DFT results

formula & space group & system & theory & remark & result \\
\hline
tetragonal GaAg₂BO₄ & I4̄ & n-type conduction & r²SCAN with spin–orbit coupling & The undoped crystal's own electrons and holes change the coefficient by 10 μV/K or more up to 10¹⁸ per cm³ at 900 K, and the second set's often at heavier doping and lower temperature too. Those values hang on the gap, and on giving electrons and holes the same relaxation time. r2SCAN usually makes a gap too narrow. HSE06 gives these bands a gap of 2.03 eV & thermopower at 600 K for a doping level of 1e+18 cm⁻³ -437 μV K⁻¹; thermopower at 600 K for a doping level of 1e+19 cm⁻³ -245 μV K⁻¹; thermopower at 600 K for a doping level of 1e+20 cm⁻³ -90 μV K⁻¹ \\
C6H15NO8 & P21 & electrons & r²SCAN with spin–orbit coupling & The electrons are so heavy that they may hop rather than move in bands, which the calculation assumes & thermopower at 600 K for a doping level of 1e+18 cm⁻³ -754 μV K⁻¹; thermopower at 600 K for a doping level of 1e+19 cm⁻³ -555 μV K⁻¹; thermopower at 600 K for a doping level of 1e+20 cm⁻³ -356 μV K⁻¹; thermopower at 600 K for a doping level of 1e+21 cm⁻³ -150 μV K⁻¹ \\
tetragonal La₃Si₆N₁₁ & P4bm & hole transport & r²SCAN with spin–orbit coupling & - & thermopower at 600 K for a doping level of 1e+18 cm⁻³ 637 μV K⁻¹; thermopower at 600 K for a doping level of 1e+19 cm⁻³ 440 μV K⁻¹; thermopower at 600 K for a doping level of 1e+20 cm⁻³ 245 μV K⁻¹; thermopower at 600 K for a doping level of 1e+21 cm⁻³ 78 μV K⁻¹ \\
α-BaTiP₂O₈ & - & hole transport & r²SCAN with spin–orbit coupling & - & thermopower at 600 K for a doping level of 1e+18 cm⁻³ 764 μV K⁻¹; thermopower at 600 K for a doping level of 1e+19 cm⁻³ 565 μV K⁻¹; thermopower at 600 K for a doping level of 1e+20 cm⁻³ 367 μV K⁻¹; thermopower at 600 K for a doping level of 1e+21 cm⁻³ 174 μV K⁻¹ \\
Cd4Te3S & Pmm2 & electrons & r²SCAN with spin–orbit coupling & - & thermopower at 600 K for a doping level of 1e+18 cm⁻³ -300 μV K⁻¹; thermopower at 600 K for a doping level of 1e+19 cm⁻³ -131 μV K⁻¹; thermopower at 600 K for a doping level of 1e+20 cm⁻³ -44 μV K⁻¹ \\
monoclinic InScLa₂O₆ & P2₁/c & hole transport & r²SCAN with spin–orbit coupling & - & thermopower at 600 K for a doping level of 1e+18 cm⁻³ 687 μV K⁻¹; thermopower at 600 K for a doping level of 1e+19 cm⁻³ 490 μV K⁻¹; thermopower at 600 K for a doping level of 1e+20 cm⁻³ 300 μV K⁻¹; thermopower at 600 K for a doping level of 1e+21 cm⁻³ 150 μV K⁻¹ \\
orthorhombic CsLi₂N₃H₆ & Cmcm & n-type conduction & HSE06 with spin–orbit coupling & - & thermopower at 600 K for a doping level of 1e+18 cm⁻³ -489 μV K⁻¹; thermopower at 600 K for a doping level of 1e+19 cm⁻³ -294 μV K⁻¹; thermopower at 600 K for a doping level of 1e+20 cm⁻³ -122 μV K⁻¹ \\
AgP3S6 & P2/c & holes & HSE06 with spin–orbit coupling & - & thermopower at 600 K for a doping level of 1e+18 cm⁻³ 726 μV K⁻¹; thermopower at 600 K for a doping level of 1e+19 cm⁻³ 528 μV K⁻¹; thermopower at 600 K for a doping level of 1e+20 cm⁻³ 332 μV K⁻¹; thermopower at 600 K for a doping level of 1e+21 cm⁻³ 144 μV K⁻¹ \\